First-principles data

RuRhZnSn (F-43m), (110) face, 6.5 Å thin film by HISS+SOC (remark: doubtful: it includes the strain energy of another functional's geometry) -> surface energy 1.88 J/m²
Y3CuGeSe7 (P63) by r2SCAN meta-GGA -> lattice constant a 10.27 Å, lattice constant c 6.177 Å [measured: a = 10.237, c = 6.057 Å (hexagonal)]
RuPt2O6 (P-31m) by rVV10 -> volume 12.0 Å³ per atom
ZrTe5 (Cmcm), Sc_Zr, 1/6 substitution by rVV10 (remark: doubtful) -> substitution energy 0.02 eV
Ti2MnSe6 (C2/m), In_Ti, 1/6 substitution by r2SCAN+rVV10 -> density of states within about 0.4 eV of the Fermi level 0.269 states/eV per atom, spin polarisation near the Fermi level 23.55 %, net spin moment of the cell 8.74 μB, largest spin moment on one atom 3.306 μB
CaYC4 (P4/nmm) by r2SCAN meta-GGA -> calculated band gap 0.00 eV
PuOsB4 (Cmmm), neutral B_i, 24-atom host supercell by HSE06 hybrid DFT (remark: not the ground state) -> density of states within about 0.4 eV of the Fermi level 0.166 states/eV per atom, spin polarisation near the Fermi level 3.22 %, net spin moment of the cell 19 μB, largest spin moment on one atom 4.399 μB
RuIr (I41/amd) by r2SCAN meta-GGA -> density of states within about 0.2 eV of the Fermi level 0.895 states/eV per atom, mean Fermi velocity 6.654 10⁵ m/s